rev-vdW-DF2//r²SCAN+rVV10 gives the reaction O-Ru(C5H5)* + N2H4 → O-Ru(NHNH2)* + CpH (co-reactant's ligand exchange; following O-H* + RuCp2 → O-Ru(C5H5)* + CpH; the grafted Ru is bonded to one O and one OH of the surface) on silanol-terminated SiO2(101) in the α-cristobalite structure, α_OH = 4.9 OH/nm² (single silanols only) (1.63 nm² cell) (remark: r2SCAN+rVV10 missed its lab check on barriers; a spin crossing wasn't calculated; the path ends above the lowest product, and the step's own rise may be far lower) an overall barrier (largest rise from any state to a later one, desorption included) of 4.04 eV. r²SCAN with a full core hole gives an O atom (neighbours Ga at 1.82 Å (which has 4 O), Ga at 1.85 Å (4 O), Ga at 1.95 Å (5 O)) in amorphous Ga-Zn mixed oxide with a molar Ga-to-Zn ratio of 5:1 (defect-free, quenched sample 1, 1 eV broadening, energy scale calibrated to ZnO's measured peak) (remark: not checked against measurements; a learned potential made the glass) a peak cross-section of the O K-edge absorption (1st of 4 peaks) of 1.40 Mb, a peak cross-section of the O K-edge absorption (2nd of 4 peaks) of 0.95 Mb, a peak cross-section of the O K-edge absorption (3rd of 4 peaks) of 0.72 Mb and a peak cross-section of the O K-edge absorption (4th of 4 peaks) of 0.38 Mb. rev-vdW-DF2 predicts that the reaction RhCp(CO)2* + O* → Rh(cyclo[CCHCHCHCH])(CO)2* + OH* on Rh(211) precovered with 7.9 O per nm² (1.78 nm² cell) (remark: this method missed its lab check on clean surfaces' barriers; the layer rearranges into a higher form than its reference, and a lower one may exist; an adsorbate's ring lies on the surface, and has nearly left its metal; the barrier may be too high, as the path starts above the reactants' lowest state) has an activation barrier from the separately adsorbed reactants of 1.57 eV. RPBE on r²SCAN geometries predicts that Be diffusion by exchange with a vacancy in Ti2AlN in P6_3/mmc (on Al's site, paired with a vacancy of Al) (remark: not checked against measurements; activation energies built on it missed their lab check) has a migration barrier (within the (001) plane) of 0.72 eV and a top of the highest hop in which the guest moves (above the lowest guest-vacancy pair) of 0.68 eV. r²SCAN+rVV10 gives a perovskite cell of 8 SrTiO3 units with 4 of its strontium atoms replaced by calcium (one quasi-random cell, (111) film clamped to the lattice of SrRuO3, space group P1) (remark: not checked against measurements; the perovskite cell's tilts and polarity may come from its cation order) a strain energy relative to the stress-free cell of 19.2 meV per formula unit. r²SCAN+rVV10//rev-vdW-DF2 gives AlI3 on Al/Co-terminated CoAl(110) with 14.3 preadsorbed Al atoms/nm² (0.91 nm² cell) (remark: the same calculation in rev-vdW-DF2 missed its lab check on clean surfaces; an adsorbate has partly split; it may split as it lands; a ligand has nearly left the adsorbed molecule; the slab's lower magnetic state isn't used) a change in adsorption energy from the clean surface (positive if weaker) of 1.16 eV. r²SCAN predicts that a Ti–vacancy defect pair (Ti_Hf–V_Hf) in hafnon (hafnium silicate) (charge 0) has a Bader charge of O (one atom 1.2 Å from the defect's centre) of -1.34 e, a Bader charge of O (one atom 1.9 Å from the defect's centre) of -0.77 e, a Bader charge of O (mean over 3 atoms 2.6 Å from the defect's centre, the lower in value of 2 sorts there) of -1.45 e, a Bader charge of O (one atom 2.6 Å from the defect's centre, the higher in value of 2 sorts there) of -0.79 e, a Bader charge of O (one atom 2.8 Å from the defect's centre) of -1.43 e and a Bader charge of O (one atom 2.9 Å from the defect's centre) of -0.84 e. RPBE//rev-vdW-DF2 predicts that the reaction CH3CH2OH* → CH3CH2O* + H* on Mo(110) with 1.1 toluene per nm² preadsorbed (1.75 nm² cell) (remark: not checked against measurements) has a reaction energy (each species adsorbed separately) of -1.33 eV. r²SCAN predicts that one B atom captured by the N monovacancy in molybdenum mononitride (MoN) in Pnma (B next to 6 Mo) (remark: rough, from a coarse k-mesh) has a relaxation volume of 2.7 Å³. HSE06-D3(BJ)//r²SCAN+rVV10 predicts that the reaction Ga* + F* + Hacnac(g) → Ga(acnac)* + HF(g) (acnac = 4-iminopent-2-en-2-olate) at a top Ga atom (originally bonded to 5 F) on fivefold site on the (01-12) surface of GaF3 (2.01 nm² cell) (remark: not checked against measurements) has a reaction energy of the ligand's uptake of -1.25 eV. detailed balance with unit sticking on RPBE//rev-vdW-DF2 predicts that CH3CHCHC(CH3)O adsorbed on Al/Ru-terminated RuAl(110) (remark: the same calculation in rev-vdW-DF2 missed its lab check on binding energies) has a log10 of the desorption rate constant in s⁻¹ (200 °C) of 10.7, a log10 of the desorption rate constant in s⁻¹ (300 °C) of 12.2 and a log10 of the desorption rate constant in s⁻¹ (400 °C) of 13.2. HSE06 on r²SCAN geometries gives a Zn atom (bonded to 4 O; 3.96 Å from the defect) at an O vacancy (charge 0; the missing O was bonded to 4 In; nearest metals In at 1.8 Å, In at 1.9 Å, In at 1.9 Å, In at 3.6 Å and In at 3.7 Å) in amorphous multicomponent oxide with In, Ga and Zn cations in a mole ratio of 5:1:3 (remark: such values missed their lab check; a learned potential made the glass) a quadrupole coupling C_Q of ⁶⁷Zn of 18.7 MHz. r²SCAN predicts that an added Sn atom in ZrSi2 in Cmcm (having taken the site of one Si, which it pushed off) has a Bader charge of Sn of -0.30 e, a magnetic moment of Sn of 0 μB, a relaxation volume of 24.4 Å³, a shortest Sn-Si distance of 2.65 Å and a shortest Sn-Zr distance of 2.88 Å. ωB97M-V//ωB97X-D3(BJ) gives the gas-phase protolysis SiHCl3 + CH3SH → SiHCl2SCH3 + HCl (remark: this method missed its lab check on activation energies) an activation enthalpy at 298 K (from separated reactants, singlet path) of 113.7 kJ/mol. r²SCAN gives amorphous indium tungsten zinc oxide (In:W:Zn = 3:1:2 in atomic ratio) with interstitial hydrogen (155-atom sample no. 1) (remark: a learned potential made the glass; not checked against measurements; the RPA puts such levels lower in energy) a transition level below conduction band (+1/-1, between each charge's most stable site, counting only the hydride at -1) of -0.51 eV and a transition level below conduction band (+1/-1, between each charge's most stable site) of -0.22 eV. rev-vdW-DF2 gives cyclo[C(CH2)CHCHCHCH] on Ir(211) at a preadsorbed O coverage of 3.7 nm⁻² (1.09 nm² cell) a shortest bond from adsorbate C to surface Ir of 2.13 Å and a longest C-C bond length within the adsorbate of 1.49 Å.